r²SCAN predicts that La:ZrO2 (polar Pca2_1, 12.5% cation substitution, dopants clustered on adjacent sites, compensating vacancies on 3.12% of O sites) (fully relaxed Zr28La4O62 supercell, single-domain, x_1 along the long axis and x_3 along P, with P referenced to fluorite) (remark: not checked against measurements; the polar phase is strongly distorted) has a piezoelectric constant d33,f of a clamped film (along c) of 15.98 pm/V.
r2SCAN+rVV10 predicts that the etch step (*O)2Si(OH)2 + H2O(g) → (*O)Si(OH)3 + *OH (H2O breaking the Si-O back bond) on amorphous SiO2 with 4.1 OH per nm² (at a site where one Si atom starts bonded to O at 1.60, O at 1.63, O at 1.64, O at 1.64 Å, 1.45 nm² cell) (remark: one patch of a glass that a learned potential made; one site of one small amorphous model; the surface is metastable, as it has a lower form) has a Si-O distance at the transition state (a bond that the reaction forms) of 1.76 Å, a O-H distance at the transition state (a bond that the reaction forms) of 1.39 Å, a O-H distance at the transition state (a bond that the reaction breaks) of 1.06 Å, a Si-O distance at the transition state (a bond that the reaction breaks) of 2.14 Å and a lower bound on the transition state's imaginary frequency of 323 cm-1.
HSE gives a C dangling bond (backed by three Si) with added H near the interface of Al2O3 on 4H-SiC(0001) (1.1 Å into the 4H-SiC from interface 2, the C face, (000-1), of 4H-SiC against Al2O3) (remark: one site in one model; a lower structure may be missing; this method missed its lab check) a binding energy (positive if bound) relative to interstitial H 4.8 Å into the 4H-SiC (Fermi level at the VBM of 4H-SiC) of 2.53 eV, a binding energy (positive if bound) relative to interstitial H 4.8 Å into the 4H-SiC (Fermi level at mid-gap of 4H-SiC) of 3.79 eV and a binding energy (positive if bound) relative to interstitial H 4.8 Å into the 4H-SiC (Fermi level at the CBM of 4H-SiC) of 1.08 eV.
GGA-PBEsol predicts that SrPtAs (space group #194) (at the r2SCAN equilibrium geometry) has a ballistic conductance per area (across the (0001) plane) of 0.177 ×10¹⁵ S/m², a ballistic conductance per area (across the (10-10) plane) of 0.603 ×10¹⁵ S/m², a ballistic conductance per area (across the (11-20) plane) of 0.627 ×10¹⁵ S/m² and a ballistic conductance per area (across the (10-11) plane) of 0.566 ×10¹⁵ S/m².
B3LYP-D4/C-PCM with 12 explicit outer waters gives aqueous [Co(H2PO4)(H2O)5]⁺ (octahedral, quartet, ligand bound by 1 phosphoryl O, protonated at phosphoryl O ×2; ligand, in any protonation state: phosphate) a mean bond length from Co to the ligand's phosphoryl O of 2.086 Å, a mean bond length from Co to water of 2.152 Å, a number of hydrogen bonds donated to the outer waters of 10 and a number of hydrogen bonds accepted from the outer waters of 6.
r2SCAN+rVV10 predicts that pyridine adsorbed on bare In0.5Ga0.5As(110) (adsorbed without dissociation, 0.69/nm²) (remark: the alloy is an ordered stand-in) has a shortest bond from adsorbate N to surface Ga of 2.10 Å.
a collision-limit estimate on r2SCAN-D4//PBE0-D3(BJ) predicts that the gas-phase reaction La(tBu)Cl2 → LaCl2 + tBu (remark: not checked against measurements) has a log10 of an upper bound on the high-pressure rate constant in s⁻¹ (200 °C) of -5.8, a log10 of an upper bound on the high-pressure rate constant in s⁻¹ (300 °C) of -1.5 and a log10 of an upper bound on the high-pressure rate constant in s⁻¹ (400 °C) of 1.6.
ωB97M-V//ωB97X-D3(BJ) predicts that gaseous SiCl2(OiPr) (name: dichloro(isopropoxo)silicon) has a Si 3p share of the extra electron's orbital in the relaxed anion of 33 %, a Si 3s share of the extra electron's orbital in the relaxed anion of 33 %, a Cl 3p share of the extra electron's orbital in the relaxed anion of 27 % and a root-mean-square radius of the extra electron's orbital in the relaxed anion of 1.9 Å.
transition-state theory on optB88-vdW//r2SCAN+rVV10 predicts that the reaction Ru(tmm)(CO)3 → Ru(tmm)(CO)2* + CO* (Ru(tmm)(CO)3 = tricarbonyl(trimethylenemethane)ruthenium) on bare tungsten(110) (1.13 nm² supercell, gas pressure 10 Pa) (remark: r2SCAN+rVV10 missed its lab check on sticking probabilities; the adsorbed molecule has a nearly broken bond; with estimated vibrations) has a log10 of the rate constant of the reaction from the adsorbed state in s⁻¹ (250 °C) of 9.8.
r²SCAN gives the 13 O atoms (those within 4 Å of the defect) at an O vacancy (charge 0; the missing O was bonded to 4 In; nearest metals In at 1.8 Å, In at 2.0 Å, In at 2.8 Å, In at 2.8 Å and In at 3.7 Å) in a-InZnO (In:Zn = 5:1) (remark: not checked against measurements; a learned potential made the glass; the structure isn't a minimum in HSE06; it may ionize in a larger cell; includes a lasting rearrangement of the glass) a mean initial-state O 1s binding-energy shift (relative to the same atoms without the defect) of -0.18 eV.
HSE06//r2SCAN+rVV10 gives a single Co atom adsorbed on the H-passivated Si(100)-2×1 surface with one H per dimer atom (remark: the same calculation in r2SCAN+rVV10 missed its lab check on barriers; it lies within the top layers, so is no ordinary adatom) a hopping diffusion barrier in the easiest direction of 1.385 eV.
rev-vdW-DF2 gives the bond scission of adsorbed CHNH2 that gives CHNH* and H* on copper (111) a N-H distance in the transition state (breaking bond) of 1.63 Å, a magnitude of the transition state's imaginary frequency (rigid slab) of 1007 cm-1, a net Bader charge on the adsorbate in the transition state of -0.28 e and a zero-point correction to the forward barrier of -0.23 eV.
HSE predicts that an Au_i center in corundum (aluminum oxide) (remark: this charge state isn't settled) has a distance from the Au atom to its nearest neighbour, O (charge -3) of 2.22 Å and a distance from the Au atom to its nearest neighbour, Al (charge -5) of 2.24 Å.
harmonic transition-state theory on rev-vdW-DF2 predicts that the reaction Si3H8* → SiH3SiH2SiH2* + H* on Ni/Si-terminated NiSi(111) precovered with 2.6 Si per nm² (1.16 nm² cell) (remark: this method missed its lab check on clean surfaces' barriers) has a log10 of the forward rate constant in s⁻¹ (200 °C) of 7.7, a log10 of the forward rate constant in s⁻¹ (300 °C) of 8.4, a log10 of the forward rate constant in s⁻¹ (400 °C) of 8.8, a log10 of the backward rate constant in s⁻¹ (300 °C, per site at unit coverages) of 2.2 and a log10 of the reaction probability per collision from the gas (300 °C) of -3.7.
LAK on r2SCAN geometries predicts that an In atom (bonded to 6 O; 2.77 Å from the defect) at interstitial H (charge -1; as a hydroxyl; nearest metals Zn at 2.2 Å, In at 2.6 Å, Ga at 2.6 Å, In at 2.7 Å and In at 2.8 Å) in amorphous phase of InGaZnO4 (3 K/ps quench) (remark: such values missed their lab check, which had only other elements; a learned potential made the glass; metals trap two of the electrons, and in HSE06 such forms are almost never as stable as charge +1; includes a lasting rearrangement of the glass) has a quadrupole coupling C_Q of ¹¹⁵In of -137 MHz.
harmonic transition-state theory on r2SCAN+rVV10//rev-vdW-DF2 gives SiHI3* → SiHI2* + I* on C49 TiSi2(021) (Si-terminated, a < c < b setting) (remark: the same calculation in rev-vdW-DF2 missed its lab check on barriers; the saddle is mainly another motion than the bond's breaking) a log10 of the forward rate constant in s⁻¹ (200 °C) of 11.4, a log10 of the forward rate constant in s⁻¹ (300 °C) of 11.6, a log10 of the forward rate constant in s⁻¹ (400 °C) of 11.7 and a log10 of the reaction probability per collision from the gas (300 °C) of -1.1.